Simulation summary

Cs2 Ni1 P2 S6 (P21/c) was studied in r²SCAN, where its largest local spin magnetic moment μ_spin equals 1.454 μ_B. Neutral V_In (site 4 of 4) in Al1 Ga2 In4 P7 (R3m) (42-atom cell) was studied in GGA-PBEsol, where its largest local spin magnetic moment μ_spin equals 0.330 μ_B.